Computed values

Calculations on a (110)-oriented surface of V-Mo-Pd compound V2MoPd (P4/mmm) (10.8 Å film) with r2SCAN+SOC yield a calculated band gap of 0.00 eV.
With r2SCAN+SOC, we obtain for the V-W-Mo compound V7W2Mo2 (C2/m) a calculated band gap of 0.00 eV.
With DD-r2SCANH, we obtain for InAl3As2Sb2 (R3m) a calculated widest gap near the Fermi level of 1.250 eV and a calculated gap between filled and empty levels of 1.250 eV.
Calculations on a (100)-oriented surface of strontium silver gallium sulfide (SrAg2GaS4) (I-42m) (13.5 Å film) with r2SCAN+D3(BJ) yield a work function of 6.18 eV.
Calculations on a Ga substitutional on Si (site 1 of 2) in TiMo2Si2C5 (P3m1) (1 in 8) with r2SCAN+D3(BJ)-ATM yield a density of states within about 0.4 eV of the Fermi level of 0.458 states/eV per atom.
With PBEsol, we obtain for zirconium titanium nitride (Zr4TiN5) (I4/m) a density of states within about 0.4 eV of the Fermi level of 0.373 states/eV per atom.
Calculations on a Pd substitutional on Ag (next to 9 Ag and 3 Au) in Au-Ag compound AuAg5 (P-62m) (1 in 30) with PBEsol yield a density of states within about 0.4 eV of the Fermi level of 0.267 states/eV per atom.
Calculations on a C substitutional on N (site 1 of 4) in indium gallium nitride (In4Ga3N7) (I-4m2) (7.14% C) with r²SCAN yield a lattice constant a of 3.364 Å, a lattice constant c of 34.06 Å, a mean distance from the doped site to its 4 nearest neighbours of 2.088 Å and a change in volume per atom of 0.726 %.
With r²SCAN, we obtain for the neutral Te vacancy (site 5 of 7) in cadmium mercury zinc telluride (Cd2Hg2Zn3Te7) (Cm) (42-atom cell, from the pure elements) a formation energy of 1.72 eV.
With r²SCAN, we obtain for a (001)-oriented surface of sodium gallium germanide (Na5GaGe2) (P21/m) (8.1 Å film) an electron affinity of 2.08 eV.
With r²SCAN, we obtain for the Fe-Co-Ni-Pd compound FeCo4NiPd2 (Cm) a formation energy of 0.04 eV/atom.
Calculations on Ga2SeS (Pmn21) with DD-RSH-CAM yield a calculated widest gap near the Fermi level of 2.406 eV and a calculated gap between filled and empty levels of 2.406 eV.